Calculated properties

1. ZrIBr2 (Cmcm), Se substituting for Br, 1 in 16: LDA average DOS within approximately ±0.4 eV of the Fermi level 0.463 states/eV per atom
2. CuFeSe$_2$ (P$\bar{4}$2m), Cu-site Cd (6-fold site), 1 in 8: r2SCAN length of lattice vector a 5.552 Å, c 5.586 Å, average distance from the dopant site to its 6 nearest neighbors 2.733 Å, relative change in mean atomic volume 3.319 %
3. Pt$_4$Cu$_3$ (I4/mmm), (100) surface plane, 6.8 Å film: MEAM (force field) surface energy per unit area 1.7 J/m²
4. SrPd$_2$InSi (P4/nmm): MS-B86bl average DOS within approximately ±0.4 eV of the Fermi level 0.512 states/eV per atom
5. Pt$_3$Au$_2$ (R$\bar{3}$m): r2SCAN length of lattice vector a 2.815 Å, c 35.29 Å, density ρ 20.14 g/cm3, ⟨d$_{NN}$⟩ 2.810 Å, shortest interatomic distance d$_{min}$ 2.803 Å
6. GaAl$_4$P$_2$Sb$_2$As (C2): PBEsol average electron effective mass 0.19 m₀
7. Ti$_2$RuSi$_2$ (P4/mbm): r2SCAN length of lattice vector a 6.156 Å, c 3.838 Å, density ρ 5.776 g/cm3, ⟨d$_{NN}$⟩ 2.454 Å, average distance from Ti to its 15 nearest neighbors 2.915 Å
8. Ba$_2$AuCuAs$_2$ (P$\bar{6}$m2), (11$\bar{2}$0) surface plane, 4.4 Å film: HSE06 electron affinity (EA) 2.0 eV
9. CuBiSe$_2$ (Pnma): HISS+SOC calculated largest energy gap near the Fermi level 0.916 eV, calculated energy gap between occupied and unoccupied states 0.916 eV
10. RhNi (I41/amd): PBEsol volume 12 Å^3/atom
11. Na$_2$ZnPH (P2$_1$/m): r2SCAN+D3(BJ)-ATM volume 17 Å^3/atom
12. 2H-NbSe$_2$, Se-site Te, 1 in 16: TM (remark: doubtful: the cells may differ in a second way, such as a distortion that only some of them made, so their differences needn't come from the stated change) average DOS within approximately ±0.4 eV of the Fermi level 0.697 states/eV per atom
13. CdHgS$_2$, film with its surfaces parallel to the (100) planes, about 10 Å thick ({110} on the underlying cubic axes): r2SCAN IP 5.9 eV
14. TiCo2Se3 (P21/m): HSE06 (remark: doubtful: it includes the strain energy of another functional's geometry) formation energy -0.8 eV/atom
15. ZrGa$_2$Al (I$\bar{4}$m2): MS-B86bl average DOS within approximately ±0.2 eV of the Fermi level 0.286 states/eV per atom, average Fermi velocity 7.169 10⁵ m/s
16. Sc$_4$Rh$_7$Ge$_6$ (Im$\bar{3}$m), Sc-site Hf, 1 in 8: r2SCAN ΔE$_{sub}$ 0.4 eV
17. CaPbO$_3$ (Pnma), (100) surface plane, 8.9 Å film: HSE06 calculated band gap 1.8 eV
18. Y$_2$CuGeBi (P6$_3$/mmc), neutral Y vacancy, 30-atom cell, from the pure elements: r2SCAN+SOC formation energy E$_f$ 4.0 eV
19. LaYRu2Si2 (P4mm), Ti substituting for Y, 1 in 4: HSEsol average DOS within approximately ±0.4 eV of the Fermi level 0.436 states/eV per atom
20. Ta$_2$W$_3$Mo$_2$ (R$\bar{3}$m): r2SCAN+SOC average DOS within approximately ±0.2 eV of the Fermi level 0.374 states/eV per atom
21. FePd7 (Fmmm), Pt substituting for Pd (next to 12 Pd), 1 in 28: r2SCAN average DOS within approximately ±0.4 eV of the Fermi level 0.879 states/eV per atom, spin polarization around the Fermi energy -32.19 %, total spin magnetic moment of the cell 23.41 Bohr magnetons, maximum local spin moment 3.603 Bohr magnetons
22. CdTe (Pbca), (010) surface plane, 18.4 Å film: HLE17 IP 6.7 eV; vs measured: CdTe (F-43m): ionisation energy = 5.7 eV
23. Co2Pt (Pnma), neutral Co vacancy (site 2 of 2), 24-atom cell: PBEsol average DOS within approximately ±0.4 eV of the Fermi level 1.152 states/eV per atom, spin polarization around the Fermi energy -53.68 %, total spin magnetic moment of the cell 29.79 Bohr magnetons, maximum local spin moment 1.885 Bohr magnetons
24. Ba2TiTaO6 (Fm-3m), Mo substituting for Ta, 1 in 4: PBEsol (remark: doubtful: the cell isn't fully relaxed) average DOS within approximately ±0.4 eV of the Fermi level 0.235 states/eV per atom, total spin magnetic moment of the cell 0.000 Bohr magnetons, maximum local spin moment 0.000 Bohr magnetons
25. Ni$_3$Sb$_2$As$_2$ (P2$_1$/c): HSE06 calculated band gap 0.0 eV
26. ReSeTe (P-1): HSEsol calculated band gap 1.2 eV
27. KPdH (Cmcm), (100) surface plane, 13.6 Å film: HISS+SOC calculated band gap 1.6 eV
28. ZrFe6P4 (P-6m2), neutral Fe-on-P antisite (9-fold site), 33-atom cell: PBEsol average outward movement of the atoms coordinating the defect site -0.035 Å, maximum host-atom displacement 0.046 Å
29. CaScCuS$_2$Te (Cmcm), neutral Ca vacancy, 36-atom cell: HSE06 calculated largest energy gap near the Fermi level 0.974 eV, calculated energy gap between occupied and unoccupied states 0.000 eV
30. LaTa$_2$Ge$_2$C (P4/mmm): r2SCAN-L calculated band gap 0.0 eV
31. WN$_2$ (P6$_4$22), (10$\bar{1}$1) surface plane, 7.9 Å film: r2SCAN surface energy per unit area 1.7 J/m²
32. Y$_6$Rh$_5$Pd (Cmmm), neutral Rh vacancy (site 2 of 3), 36-atom cell: HSE06 average DOS within approximately ±0.4 eV of the Fermi level 0.419 states/eV per atom